Simulation summary

## clinopyroxene ZnSiO3 in C2/c, #15
DFT (r2SCAN) results
area fraction of the dominant facet family in the Wulff shape: 23 %

## Sm2GeO2(BO3)2 in C2/c
hybrid DFT (HSE06) results
remark: 4f levels left out
calculated minimum direct band gap: 6.13 eV

## (11-20)-oriented Sn4GeTe4Se surface in R3m, #160
r2SCAN+rVV10 results
γ_surf: 0.4 J m⁻²

## (14-50)-oriented Sc3Pd4 surface in R-3, #148
RPBE results
adsorption energy of intact CO2 (RPBE): -1.63 eV